First-principles data

Compound, Space group, Case, Theory, Remark, Substitution energy E_sub [eV]
Ba2IrO4, No. 139, "substitutional tellurium on the iridium site (TeIr), 1 of 5 replaced", PET-OMat-S (machine-learned potential), -, -1.30
Nb2AsP, C2, "C substituting for P (site 2 of 2), 1 in 9", HSE06, doubtful: it includes the strain energy of another functional's geometry, 3.02